{"formula": "Ru_Si at the (211) twin boundary in C11b MoSi2", "case": "Si substitutional site, 0.7 Å off the boundary plane, 1 solute/0.85 nm²", "xc": "r2SCAN", "remark": "not checked against measurements; may not be fully relaxed", "E_seg vs. substitutional solute in bulk MoSi2 (E_seg < 0: segregation favored) [eV]": -2.17}
{"formula": "Sb replacing Si at the coincidence heterointerface of the tetragonal polymorph of MoSi2, (110) face, and the N-terminated (111) face of TiN", "case": "Si replaced by a solute atom 1.8 Å from the interface, coverage one solute per 0.71 nm², 4 and 9 surface cells matched, relative rotation 0.1°, TiN strained 0.9% and 0.6%", "xc": "r2SCAN", "remark": "not checked against measurements; an idealized interface, with no sites tried inside the TiN", "E_seg vs. substitutional solute in bulk MoSi2 (E_seg < 0: segregation favored) [eV]": -0.86}